{"formula": "low-density amorphous InGaZnO4 (5.24 g/cm³)", "case": "hydroxyl's O at interstitial H (charge +1)", "xc": "LAK ΔSCF on r2SCAN geometries", "remark": "a learned potential made the glass; without the cell's charged background, about 0.2 eV higher per unit of positive charge; some sites aren't minima in HSE06; some sites include a lasting rearrangement of the glass", "site-averaged oxygen 1s core-electron binding energy shift (ΔCEBE) for the 3 sites bonded to 1 indium and 1 gallium atoms, relative to the oxygen mean in the defect-free film [eV]": 1.77, "O 1s BE shift vs. the defect-free film's O mean (average of the 3 sites with 1 In, 1 Ga, and 1 Zn nearest neighbors) [eV]": 2.14, "site-averaged oxygen 1s core-electron binding energy shift (ΔCEBE) for the 3 sites bonded to 1 indium and 2 zinc atoms, relative to the oxygen mean in the defect-free film [eV]": 2.20}